DFT results

According to mBJ, monoclinic Cu₂MgZnP₄O₁₄ [C2, #5] has a magnetic moment of 0.09 μB/atom.

At the DFT-PBEsol level, the (001) facet of tetragonal WRu₂ [I4₁/amd, #141] (17.6 Å thin film) shows a work function of 5.00 eV.

According to DFT-PBEsol, B substituting for C (site 5 of 6) in TiMo3Si2C6 [P3m1] (1 in 24) (remark: doubtful: the cell isn't fully relaxed) has a density of states within about 0.4 eV of the Fermi level of 0.412 states/eV per atom.

At the DFT-r2SCAN level, monoclinic V₄CuAgGa₂ [Pm, #6] shows a volume of 14.0 Å³/atom.